Calculated properties

Formula  Symmetry  System  Functional  Result
Ir7 Ti1  Fm-3m  -  HSE06  theoretical band gap 0.00 eV
NbMo3Se7Te  P3m1  +2% biaxial strain in the (0001) plane  LDA+SOC  theoretical band gap 0.00 eV
Cd1 Pr1 Rb1 Se3  Cmcm  -  MACE-MPA-0 (machine-learned potential)  shear modulus (Hill average) 11.27 GPa; Young's modulus (Hill average) 28.32 GPa; Poisson's ratio (Hill average) 0.257; longitudinal speed of sound in a polycrystal 2.651 km/s; transverse speed of sound in a polycrystal 1.517 km/s; elastic Debye temperature 157.2 K
O6 Pb1 Sb2  P-31m  -4.5% (0001) biaxial strain  r2SCAN  strain normal to the (0001) plane 5.304 %
C1 Cl3 F3 Ge1  C2/m  +2% [100] uniaxial strain  r2SCAN+D3(BJ)  theoretical band gap 5.26 eV
Nb6 Ni1 V5  Immm  -  PBEsol  lowest optical phonon at the zone centre (negative if imaginary) 110.2 cm⁻¹
AuCl3  P21/c  -  r2SCAN+D3(BJ)  mean electron mass 1.99 electron masses
S1 Sc2 Te2  R-3m  -0.8% (0001) biaxial strain  rev-vdW-DF2  volume 25.0 Å³ per atom